Calculated properties

r2SCAN-D4//ωB97X-D3(BJ) predicts that the gas-phase ligand exchange BBr3 + SiH2Cl2 → BHBr2 + SiHBrCl2 (remark: not checked against measurements) has an enthalpy of activation at 298 K (singlet pathway, from separated reactants) of 72.3 kJ/mol. hybrid DFT (HSE06) gives a Ga–Ga defect pair (GaSb–GaSb) in gallium antimonide (minimum-energy configuration at every charge state) (remark: the pair may not be bound; an unsure charge correction; not checked against measurements) a rate of change with pressure of E_T − E_V for the (-2/-3) level of -10 meV/GPa and a pressure coefficient of the (-2/-3) transition level relative to the conduction band, as depth below the CBM of 163 meV/GPa. r2SCAN+rVV10 predicts that the reaction H2O(g) → OH* + H* (dissociative adsorption) at two neighbouring top atoms (bare Si and bare Si) on 4H-SiC(0001) with all other sites capped by H (slab model with a 0.98 nm² lateral cell) (remark: its electronic state is in doubt) has a ΔZPE of reaction (separated reactants → product) of 0.06 eV. rev-vdW-DF2 predicts that gaseous Zn(C17H32N3)2 (C17H32N3 has SMILES CCN(CC)C(=NC1CCCCC1)[N-]C1CCCCC1) (from the P21/c polymorph, 4 formula units per primitive cell) has a total dipole moment of 0.58 D and an average zinc–nitrogen bond length of 2.039 Å. one-shot HSE06 on r2SCAN+rVV10 orbitals and geometries predicts that an unsupported (111) thin film of fluorite-structured CeO₂ (Fm-3m) with 6 cation layers (bare 1×2 supercell of 102 Å² with 1 Zr substituting for Ce, dopants in cation layer 2 from the surface) (remark: not checked against measurements; the k-mesh can miss a band edge) has an ionization energy (IE) on the side nearer the dopant atoms of 7.13 eV and a far-side ionization potential (IP) of 7.13 eV. r2SCAN+rVV10 on r2SCAN geometries predicts that the recoil ejection of NH from the surface of GaN(101̄0) with one OH on each top Ga and one H on each top N (whole NH group kicked along the outward surface normal, 3 N–Ga bonds to the surface, group's N atom 2.22 Å below the topmost atom, 0.99 nm² cell, 0 K) (remark: not checked against measurements) has a neutral NH removal energy at frozen geometry of 6.72 eV. DFT (r2SCAN) predicts that zinc at the (0001)/(0001) ruthenium–titanium coincidence interface (areal solute density 1/1.01 nm⁻², commensurate 16:13 surface cells, θ = 13.9°, ε(Ti) = 2.2%, 2.2%) (remark: this method missed its lab check; an idealized interface, with no sites tried inside the Ti; the conductor would break within itself first) has a Δ(2γ_int) per solute atom in the Rice-Wang model, solute on the Ru fracture surface (negative = embrittling) of -0.72 eV and a solute-induced change in work of separation, with the solute on the Ru side after fracture of -0.11 J/m^2. harmonic transition-state theory on RPBE//rev-vdW-DF2 gives the reaction Ti(CH3CH(CH3)O)4* → Ti(CH3CH(CH3)O)3* + CH3CH(CH3)O* on Si-terminated C54-TiSi2(111) precovered with 7.7 CH3 per nm² (slab area 1.82 × 10⁻¹⁴ cm² per cell) (remark: the surface itself rearranges; an adsorbed state may be short-lived; the layer rearranges into a higher form than its reference, and a lower one may exist; a lower path, on which other bonds change too, may exist; may be too fast, as any rise to the separated fragments isn't counted; the reactant is unbound in this method, so this means little) a log10 of the forward rate coefficient in s⁻¹ at 200 °C of -44.7, a log10 of the forward rate coefficient in s⁻¹ at 300 °C of -35.3 and a log10 of the forward rate coefficient in s⁻¹ at 400 °C of -28.7. HSE06 ΔSCF on r2SCAN+rVV10 geometries gives a surface Si atom (bonded to 3 Ge, and to O of the adsorbate; 2.7 Å below the adsorbate-free surface's top heavy atom) beside reacted N2O (split into N2 (with no bond to the surface) and O (on Si)) on Si0.5Ge0.5(100), with OH on each dimer's Si and H on its Ge, on alternate sides of the row (coverage 0.82 per nm²) (remark: one random arrangement of the alloy; other products may be lower) a Si 2p3/2 binding energy (referenced to the vacuum level of the adsorbate-free surface, calibrated to one measured line) of 104.58 eV and a binding energy offset of the silicon 2p3/2 photoemission peak from the substrate's own peak of 0.85 eV. HISS predicts that missing O atom with 2 H atoms added, near the boundary of amorphous HfO₂ on amorphous SiO₂ (z = 0.8 Å into amorphous SiO₂, with z = 0 at interface 1) (remark: one site in one model; shallow levels aren't counted; the passivant doesn't stay bonded at the defect) has a thermodynamically stable charge state with E_F at the valence band maximum of amorphous HfO₂ of 4 e and a stable charge q with the Fermi energy at the amorphous HfO₂ conduction-band edge of 0.00 e. ωB97M-V//ωB97X-D3(BJ) predicts that the gas-phase ion-pair formation e⁻ + MnCp(CO)2(PF3) → MnCp(CO)2⁺ + PF3⁻ + e⁻ (remark: not checked against measurements; the double hybrid and the other functionals disagree; a ground state's spin is unsure) has a thermochemical onset at 0 K of 8.74 eV. DFT-PBEsol gives grain boundary diffusion of Ru along the Σ5 (310)[001] symmetric tilt grain boundary in fcc Ir (remark: the same calculation in r2SCAN missed its lab check; not relaxed in its magnetic state) an energy change on segregation from the lowest-energy site in bulk Ir (negative if energetically favourable) of -0.06 eV. DFT (r2SCAN) predicts that a C–Ti defect pair (CO–TiIn) in c-indium(III) oxide (charge state +1, at the In site coordinated by 6 O at 2.13–2.23 Å) (remark: such values missed their lab check, which had only other elements) has an initial-state In 3d BE shift vs. pristine bulk (one atom, 4.1 Å from defect center) of 0.49 eV. hybrid DFT (HSE06) predicts that O vacancy in the vicinity of the a-Al₂O₃/a-ZrO₂ interface (1.8 Å into the amorphous ZrO2 from interface 1, total charge 0, reaction: the O vacancy + H2 → 2 H on its cations) (remark: one path at one site in one model; not checked against measurements) has a final-state energy on the reaction path, measured from the unreacted neutral site and isolated H₂ of -1.02 eV. RPBE on r2SCAN+rVV10 geometries predicts that a ferroelectric Pca2_1 Hf₀.₅Zr₀.₅O₂(001) film sandwiched between O-terminated RuO₂(100) electrodes under short-circuit conditions (8 cation planes thick, ordered alloy, rutile RuO2 strained to fit the film, abrupt single-domain model, polarization counted from cubic fluorite, with 1/2 O removed and 1/2 F added for each outermost cation at its top interface, polarized away from the top interface) (remark: the same calculation in HSE06 missed its lab check; sensitive to spin) has an electron injection barrier at the electrode from which the polarization points away of 2.82 eV, an n-type SBH (polarization into the interface) of 1.77 eV, a φ_Bp at the interface where P points from the electrode into the film of 1.31 eV and a Φ_p (P pointing toward the interface) of 2.36 eV. r2SCAN+rVV10//rev-vdW-DF2 gives solid Zr2(thd)2(OiPr)6 (molecular crystal, P1̄ symmetry, 1 formula unit per primitive cell, ordered stand-in for a disordered structure) (remark: the same calculation in rev-vdW-DF2 missed its lab check on differences between like compounds; melting and decomposition are ignored; a very soft mode may overstate the entropy and pressure) a log10 VP (Pa, 175 °C) of -0.9, a log10 VP (Pa, 225 °C) of 1.5 and a log10 VP (Pa, 275 °C) of 3.4. r2SCAN+rVV10 gives the band of the wag of CH2 bonded to C and N (mixed with the umbrella of CH3 bonded to C; twist of CH2 bonded to C and N; one mode per cell) at the reacting site after the step O-H* + (O)2Hf(NEtMe)2* → (O)3Hf(NEtMe)* + HNEtMe (earlier: Hf(NEtMe)4 binds at O-H and loses NEtMe as HNEtMe, then the grafted group loses NEtMe as HNEtMe to another O-H) on amorphous SiO₂ with 4.1 OH/nm² (computational cell 1.5 nm² in area) (remark: not checked against measurements; one small patch, and a learned potential made the glass; the product may have lower forms) an out-of-plane IR intensity per cell of 9.6 km/mol. PBEsol on rescaled r2SCAN geometries gives (0001) cleavage of Ti₂AlN [P6₃/mmc] (MAX phase, fracture between planes separated by 2.24 Å, exposing Ti on one face and Al on the other) (remark: not checked against measurements) a Griffith work of fracture after relaxation in a 1×1 in-plane cell (both fracture surfaces together) of 4.72 J/m^2, an ideal work of separation W_sep to create two unrelaxed surfaces of 4.73 J/m^2 and a peak cohesive stress in unrelaxed cleavage, approximated by the stress at r2SCAN's peak-stress opening of 27.9 GPa. optB88-vdW//rev-vdW-DF2 gives SiH3Cl adsorbed on Si-terminated tetragonal MoSi2(112) precovered with 1.8 C6H6 per nm² (1.65 nm² cell) (remark: the same calculation in rev-vdW-DF2 missed its lab check on clean surfaces; the clean surface's cell may differ in width) a change in adsorbate binding energy from the clean surface (positive = weakened, negative = strengthened) of -0.14 eV. DFT (r2SCAN) predicts that a Mg–vacancy defect pair (MgTi–VO) in tetragonal STO [I4/mcm] (charge 0, on the O site with 2 Ti at 1.96 Å and 4 Sr at 2.76 Å, atom: O with 1 Ti at 1.86 Å, 1 Mg at 1.99 Å and 4 Sr at 2.67 to 2.89 Å, 2.0 Å from the defect) has a ground-state Bader charge of O of -1.36 e and a defect-induced change in the Bader charge on oxygen of -0.05 e. r2SCAN-D4//ωB97X-D3(BJ) gives the gas-phase dissociative electron attachment e⁻ + Mg(EtCp)F → MgF⁻ + EtCp (remark: not checked against measurements) a thermochemical onset at 0 K of 2.06 eV. PBEsol on rescaled r2SCAN geometries predicts that a free-standing 2.04 nm diameter [010] nanowire of NiSi [Pnma] (92 atoms per repeat, as Ni46Si46) has a density of states at the Fermi level of 0.428 states/(eV atom). ωB97X-D3(BJ) gives the reactant complex of the gas-phase ligand exchange Ir(cod)Cp + AlCl3 → Ir(cod)Cl + AlCpCl2 (singlet; cod: 1,5-cyclooctadiene) a r_Al–C (bond formed during the reaction) of 2.19 Å and an aluminum-carbon bond order from Mayer analysis for the bond that the reaction forms of 0.53. a mean-field microkinetic model on rev-vdW-DF2 (worse than guessing on published processes) predicts that thermal ALD of Ru on Ru(0001) from Ru(CH2CHCHCH2)(PhEt), then H2 (doses: 10 Pa for 2 s then 100 Pa for 10 s, with 5 s purges, PhEt: ethylbenzene) (remark: this model missed its lab check; the precursor already loosens a ligand as it lands; the model has no sink for the precursor's carbon, so any that stays limits growth; by-products leave only because the model's crowding weakens their binding; self-limited growth, with solid C favoured) has a net areal density of Ru atoms added per cycle at 300 °C of 0.17 atoms/nm² and a net areal density of Ru atoms added per cycle at 400 °C of 0.36 atoms/nm². ωB97M-V/SMD//B3LYP-D4 with 12 explicit outer waters and a learned potential's vibrations gives the aqueous conversion of [Co(C6H18N4)(H2O)2]²⁺ (octahedral, quartet, ligand bound by 4 amine N) to [Co(C6H18N4)(H2O)]²⁺ (square pyramidal, doublet, ligand bound by 4 amine N) (balanced by liquid water; ligand, in any protonation state: triethylenetetramine) (remark: not checked against measurements; unsure by about 10 kJ/mol) a standard free energy change ΔG° at 25 °C of 30.0 kJ/mol. DFT (r2SCAN) predicts that a Zn atom (with a share of the trapped electrons; neighbours O at 2.00, 2.02 and 2.09 Å; nearest metal In at 2.70 Å; 4.98 Å from the defect) at interstitial H (charge -1; as a hydroxyl; nearest metals Zn at 2.5 Å, Zn at 2.5 Å, In at 2.7 Å, Ga at 2.7 Å and Zn at 3.2 Å) in amorphous In-Ga-Zn oxide (In:Ga:Zn = 2:1:3) (remark: not checked against measurements; a learned potential made the glass; it may ionize in a larger cell; metals trap two of the electrons, and in HSE06 such forms are almost never as stable as charge +1; without the cell's charged background, about 0.2 eV higher per unit of positive charge; with the core hole its sign may differ) has an initial-state Zn 1s core-level binding energy shift relative to the Zn average in the defect-free film of 0.40 eV and an initial-state ΔBE(Zn 1s) vs. the same atom without the defect of 0.35 eV. hybrid DFT (HSE06) gives substitutional Co on the Ti site (CoTi) in rutile titanium dioxide [P4₂/mnm] (μ_tot(q = +1) = 2 μB, μ_tot(q = 0) = 1 μB) (remark: one charge is never the lowest (negative U); the same atoms are lower as another defect; depends on the cell's size; from an extrapolated curve; such values missed their lab check) a Franck–Condon relaxation energy in charge state +1 after a vertical transition from charge state 0 of 1.17 eV and a HR factor, q = +1, starting at the q = 0 geometry of 41. hybrid DFT (HSE06) predicts that the V_N + 2F defect close to the interface of Si₃N₄ on the polar faces of GaN (Si₃N₄/GaN interface #1 (Ga-polar, (0001)), 1.2 Å on the amorphous Si₃N₄ side) (remark: one site in one model; not checked against measurements) has a binding energy (positive if bound) relative to 2 separate atoms of interstitial F 4.7 Å into the amorphous Si3N4 (Fermi level at the VBM of GaN) of 6.17 eV, a binding energy (positive if bound) relative to 2 separate atoms of interstitial F 4.7 Å into the amorphous Si3N4 (Fermi level at mid-gap of GaN) of 4.68 eV and a binding energy (positive if bound) relative to 2 separate atoms of interstitial F 4.7 Å into the amorphous Si3N4 (Fermi level at the CBM of GaN) of 0.65 eV. DFT (r2SCAN) predicts that amorphous TiO₂ with one added Ir atom (in charge state +3, E_F = (E_VBM + E_CBM)/2, averaged over the most favourable site per cell) (remark: not checked against measurements; a learned potential made the glass) has a heat of solution relative to bulk Ir of 0.08 eV and a solution energy with a gas-phase Ir atom as reference of -7.03 eV. DFT (r2SCAN) predicts that Cl on O's site in amorphous Ga-Zn oxide (Ga:Zn = 1:5) (at an O site originally bonded to Zn at 1.82 Å, Zn at 2.05 Å, Zn at 2.12 Å, Zn at 2.18 Å, Fermi level at the conduction band minimum, against ½Cl2 and ½O2) (remark: a learned potential made the glass; not checked against measurements; one site in one model; includes a lasting rearrangement of the glass) has a formation energy in charge state +1 of 0.01 eV. DFT (r2SCAN) gives an O atom (bonded to 1 In and 2 Ga; to 2 In and 2 Ga without the defect; 3.20 Å from the defect) at an O vacancy holding two H (charge 0; as two H on metals; the missing O was bonded to 2 In and 1 Ga; nearest metals Ga at 1.9 Å, Ga at 2.7 Å, In at 2.9 Å, Ga at 3.2 Å and In at 3.3 Å) in amorphous In-Ga mixed oxide with a molar In-to-Ga ratio of 1:2 (remark: such values missed their lab check; a learned potential made the glass) a ¹⁷O quadrupole coupling constant (C_Q) of 4.15 MHz and a η_Q of 0.40. HSE06 on r2SCAN geometries gives a Zn atom (bonded to 4 O at 1.91 to 2.09 Å) in amorphous Ga-Zn mixed oxide with a molar Ga-to-Zn ratio of 2:1 (defect-free, melt-quenched sample 8) (remark: such values missed their lab check; a learned potential made the glass) a ⁶⁷Zn quadrupolar coupling constant C_Q of 32.0 MHz.